O (interstitial) at a grain boundary in RuAl (CsCl prototype, symmetric tilt, Σ5 (210)[001]), 0.84 at/nm² of solute by RPBE (remark: not checked against measurements) → E_seg (best site, relative to the matching site in bulk RuAl, negative if bound) -0.88 eV